corundum Ir2O3 | r²SCAN | ΔHf -0.48 eV atom⁻¹